DFT results

Q: What does rev-vdW-DF2 give for the surface reaction NiCl2_ads + Al_ads → AlCl_ads + NiCl_ads on Al-terminated NiAl(100) (remark: this method puts whole depositions too far uphill)?
A: The reaction energy at infinite separation of the adsorbed species is 0.16 eV.

Task: estimate the RPBE on rescaled r2SCAN geometries result for N trapped at a vacancy of Al in Ni3Al [Pm-3m] (N next to 5 Ni, one Ni atom moved from its own site to a site of Al) (remark: not checked against measurements; run without spin, though r2SCAN would give the crystal moments).
Answer: interstitial N–vacancy binding energy without zero-point correction (positive = attractive) 0.42 eV and trapping energy of interstitial nitrogen at the vacancy (positive if trapping is favourable, including r2SCAN zero-point energy) 0.42 eV